Computed values

HSE06 gives GeRuSe in Pmn2_1 an ion-clamped dielectric constant of 16.3, an index of refraction (n) of 4.04, a birefringence Δn of 0.437, a R (below Eg) of 0.364 and a clamped-ion polarisability of 10.4 Å³ per formula unit.

r²SCAN gives Li2B6O9F2 in Cc a highest longitudinal-optic (LO) polar mode frequency of 1576 1/cm.